Computed values

wurtzite aluminum nitride [#186], platinum on the aluminum site (Pt(Al)), charge 0, spin 3/2, about C3v symmetry, nucleus: N with 3 Al at 1.87 to 1.88 Å and 1 Pt at 2.09 Å, 2.09 Å from the atom with the most spin, mean of 3 alike
functional: HSE
net p spin on the atom (in its PAW sphere): 0.186 electrons

zircon-type hafnium orthosilicate, yttrium–silicon defect pair (Y(Hf)–Si(Hf)), charge -2, spin 1/2, about C1 symmetry, nucleus: O with 2 Si at 1.65 to 1.70 Å and 1 Y at 2.39 Å, 1.7 Å from the atom with the most spin
functional: HSE
net p spin on the atom (in its PAW sphere): 0.031 electrons

baddeleyite (zirconium oxide), niobium–chlorine defect pair (Nb(Zr)–Cl(O)), charge -1, spin 1/2, on the O site with 3 Zr at a mean 2.09 Å, about C1 symmetry, nucleus: O with 3 Zr at 2.05 to 2.16 Å, 3.42 Å from the atom with the most spin
functional: HSE
net p spin on the atom (in its PAW sphere): 0.008 electrons

monoclinic HfO2 [P21/c], Sn on Hf's site next to interstitial Cu, charge +2, spin 1/2, about C1 symmetry, nucleus: O with 1 Cu at 1.91 Å and 3 Hf at 2.15 to 2.21 Å, 1.91 Å from the atom with the most spin
functional: HSE
net p spin on the atom (in its PAW sphere): 0.077 electrons

β-silicon nitride, technetium on the silicon site (Tc(Si)), charge +2, spin 1/2, about Cs symmetry, nucleus: N with 2 Si at 1.78 to 1.79 Å and 1 Tc at 1.83 Å, 1.83 Å from the atom with the most spin
functional: HSE
net p spin on the atom (in its PAW sphere): -0.007 electrons

θ-aluminium oxide, vacancy–gallium defect pair (V(O)–Ga(Al)), charge -1, spin 1/2, on the Al site with 4 O at a mean 1.77 Å and the O site with 3 Al at a mean 1.79 Å, about C1 symmetry, nucleus: O with 3 Al at 1.75 to 1.89 Å, 1.89 Å from the atom with the most spin
functional: HSE
net p spin on the atom (in its PAW sphere): 0.029 electrons

β-Ga2O3 [C2/m], Ge on Ga's site next to Zn on Ga's site, charge +1, spin 1/2, on the Ga site with 4 O at a mean 1.84 Å and the Ga site with 4 O at a mean 1.84 Å, about C1 symmetry, nucleus: O with 2 Ga at 1.91 to 2.03 Å and 1 Zn at 2.01 Å, with the most spin
functional: HSE
net p spin on the atom (in its PAW sphere): 0.596 electrons

wurtzite GaN [P63mc], In on Ga's site next to a vacancy of Ga, charge -2, spin 1/2, about Cs symmetry, nucleus: N with 4 Ga at 1.94 to 1.97 Å, 2.96 Å from the atom with the most spin, mean of 2 alike
functional: HSE
net p spin on the atom (in its PAW sphere): 0.029 electrons

bixbyite In2O3 [Ia-3], Be on In's site, charge 0, spin 1/2, on the In site with 6 O at a mean 2.19 Å, about C1 symmetry, nucleus: O with 4 In at 2.16 to 2.28 Å, 2.62 Å from the atom with the most spin
functional: HSE
remark: a lower, rearranged state exists
net p spin on the atom (in its PAW sphere): 0.082 electrons

B1 magnesia, vacancy–nitrogen defect pair (V(O)–N(O)), charge 0, spin 1/2, about C2v symmetry, nucleus: O with 6 Mg at 2.09 to 2.13 Å, 2.09 Å from the atom with the most spin, mean of 4 alike
functional: HSE
net p spin on the atom (in its PAW sphere): 0.014 electrons

HfZrO4 [Pc], La on Hf's site next to a vacancy of O, polar orthorhombic phase, Hf and Zr in alternate (001) planes, charge 0, spin 1/2, on the O site with 2 Hf and 1 Zr at a mean 2.11 Å, about C1 symmetry, nucleus: O with 2 Hf at 2.03 to 2.24 Å and 1 Zr at 2.15 Å, 4.02 Å from the atom with the most spin
functional: HSE
net p spin on the atom (in its PAW sphere): 0.008 electrons

quartz (silicon dioxide) [#154], copper–hafnium defect pair (Cu(i)–Hf(Si)), charge 0, spin 1/2, about C1 symmetry, nucleus: O with 2 Si at 1.63 to 1.64 Å and 1 Cu at 2.17 Å, 2.17 Å from the atom with the most spin
functional: HSE
remark: this charge is never the stable one
net p spin on the atom (in its PAW sphere): 0.008 electrons

cubic yttrium(III) oxide [#206], silicon on the yttrium site (Si(Y)), charge 0, spin 1/2, on the Y site with 6 O at a mean 2.28 Å, about C1 symmetry, nucleus: O with 4 Y at 2.23 to 2.30 Å, 4.26 Å from the atom with the most spin, mean of 2 alike
functional: HSE
remark: this charge is never the stable one
net p spin on the atom (in its PAW sphere): 0.013 electrons

alpha-quartz germanium oxide [#152], vacancy–fluorine defect pair (V(Ge)–F(O)), charge 0, spin 1/2, about C1 symmetry, nucleus: O with 1 Ge at 1.77 Å, with the most spin
functional: HSE
net p spin on the atom (in its PAW sphere): 0.747 electrons

tetragonal SrTiO3 [I4/mcm], Pd on Ti's site, charge -1, spin 1/2, about C1 symmetry, nucleus: O with 1 Ti at 1.94 Å, 1 Pd at 1.99 Å and 4 Sr at 2.62 to 2.89 Å, 1.99 Å from the atom with the most spin
functional: HSE
remark: some of the distortion may be the host's own
net p spin on the atom (in its PAW sphere): 0.009 electrons

BN [F-43m], vacancy of B next to interstitial H, charge 0, spin 1, about C3v symmetry, nucleus: N with 4 B at 1.56 to 1.58 Å, 2.45 Å from the atom with the most spin, mean of 3 alike
functional: HSE
net p spin on the atom (in its PAW sphere): 0.026 electrons